| Formula | Symmetry | System | Theory | Remark | Result |
|---|---|---|---|---|---|
| Cs2SnP2 | Ibam | gap: HSE06, wavelength: 589, thickness: 500 | an independent-particle absorption spectrum (r2SCAN, shifted to HSE06's gap) | - | theoretical height of the onset of absorption above the band gap 0.37 eV; refractive index at 589 nm 2.64; birefringence at 589 nm 0.355 |
| BaZn2Ge2 | I4/mmm | (114) surface | DFT-r2SCAN | - | surface energy 0.70 J/m² |
| kesterite Cu2ZnGeS4 | I-4 | temperature: 600, bands: hse06, carriers: electrons, doping: 19 | perturbation theory (r2SCAN) | - | electronic permittivity, as AMSET was given it 8.2 |
| Sr3Hf2O7 | Ccce | - | r2SCAN+rVV10 | - | density 7.02 g/cm³; energy above competing phases 14 meV/atom; cohesive energy 6.85 eV/atom |
| Y2CuGe4O12 | P-1 | - | r2SCAN+U | the magnetic order is undecided | magnetic moment 0.05 μB per atom |
| La2Rh2Sn | P4/mbm | (201) surface | DFT-r2SCAN | - | surface energy 0.87 J/m² |
| Zr3N2 | R-3c | - | DFT-r2SCAN | - | density 6.93 g/cm³; energy above competing phases 31 meV/atom; cohesive energy 6.91 eV/atom; states at Fermi level 0.38 per eV per atom |
| Y2In | P6_3/mmc | - | DFT-r2SCAN | - | ratio of the second-greatest to the greatest of the three principal plasma energies 0.73; share of sunlight that a flat surface absorbs 50 %; transmittance of daylight through a film 10 nm thick 34 %; plasmonic quality −ε1/ε2 at 633 nm 0.00; reflectance at 633 nm 48 %; contrast of the reflectance between polarisations at 633 nm 5 points |
| Y3NiAl3Ge2 | P-62m | - | DFT-r2SCAN | - | magnetic moment 0.00 μB per atom |
| Na2HgSiO4 | I-42m | - | DFT-r2SCAN | - | static dielectric constant 8.5 |
| Zn2Ti3O8 | P6_3mc | gap: HSE06, wavelength: 450, thickness: 500 | r2SCAN with independent particles and HSE06's gap, where absorption reaches 1 per μm | by direct transitions alone, 0.08 eV above the indirect gap | photon energy at which absorption reaches 1 per μm 4.16 eV |
| K4GaAl2Si3O12Br | Cc | (0 1 0) face | DFT-r2SCAN | - | ionization energy 5.20 eV |